First-principles data

When Na₂CdBr₄ (Cmmm) is calculated with PBEsol, the lowest optical phonon at the zone centre (negative if imaginary) is 46.67 cm⁻¹, the mean electronic relative permittivity is 3.229, the onset of strong absorption (10 per μm) is 4.142 eV, the reflectance at 589 nm is 10.88 %, the refractive index at 589 nm is 1.984 and the extinction coefficient at 589 nm is 0.000.

When C₇H₇Cl₂CuN₇ (P1̄) (at 3 GPa) is calculated with r2SCAN+D3(BJ), the lowest optical phonon at the zone centre (negative if imaginary) is 46.93 cm⁻¹.

When Sc₃CoAg₂ (Cmmm) is calculated with LDA, the lowest optical phonon at the zone centre (negative if imaginary) is 49.56 cm⁻¹.

We ran HSE06 on Zr₄PtIn₃ (P4/mmm) and found that its lowest optical phonon at the zone centre (negative if imaginary) is 51.32 cm⁻¹.

When PbTa₆C₃Ge₄ (R3m) is calculated with PET-MAD-S 1.6 (machine-learned potential), the lowest optical phonon at the zone centre (negative if imaginary) is -50.99 cm⁻¹.

We ran PET-MAD-S 1.6 (machine-learned potential) on La2Pt2Pd4B (I4/mmm) and found that its lowest optical phonon at the zone centre (negative if imaginary) is 57.31 cm⁻¹.

We ran PET-OMat-S (machine-learned potential) on In₃As₂Sb (P3̄m1) and found that its lowest optical phonon at the zone centre (negative if imaginary) is 31.57 cm⁻¹.

When SrCuBr4 (I4/mcm) is calculated with SevenNet-0 (machine-learned potential), the lowest optical phonon at the zone centre (negative if imaginary) is 34.27 cm⁻¹.

When Hg3STe2 (Imm2) is calculated with WC, the lowest optical phonon at the zone centre (negative if imaginary) is 24.17 cm⁻¹.

We ran PBEsol on La₃Ru₂Ge₃ (C2/m) and found that its lowest optical phonon at the zone centre (negative if imaginary) is 16.39 cm⁻¹.

We ran PET-OMat-S (machine-learned potential) on BaLa₂Co (R3̄m) and found that its lowest optical phonon at the zone centre (negative if imaginary) is 24.84 cm⁻¹.

When LiTiNO (Pmmn) is calculated with PET-OMAD-S (machine-learned potential), the lowest optical phonon at the zone centre (negative if imaginary) is 134.3 cm⁻¹.

When C10H4Br2N4S4 (P21/c) is calculated with rVV10, the lowest optical phonon at the zone centre (negative if imaginary) is 29.65 cm⁻¹.

We ran HSE06+D3 on krypton (Kr) (P6₃/mmc) (uniaxial strain ∥ [11̄00]: +2%) and found that its lowest optical phonon at the zone centre (negative if imaginary) is 17.17 cm⁻¹.

When In₄SbSe₃ (I4/mmm) is calculated with PET-OMAD-S (machine-learned potential), the lowest optical phonon at the zone centre (negative if imaginary) is 31.01 cm⁻¹.

When Ti₅Fe₄Rh (P4/mmm) is calculated with SevenNet-0 (machine-learned potential), the lowest optical phonon at the zone centre (negative if imaginary) is 34.55 cm⁻¹.